Q: What does r2SCAN give for BiCu2LaO2S2 (space group P4mm)?
A: The shear modulus (Hill average) is 36.25 GPa, the Young's modulus (Hill average) is 95.68 GPa, the elastic constant C11 is 172.4 GPa, the elastic constant C12 is 56.29 GPa and the elastic constant C13 is 60.92 GPa.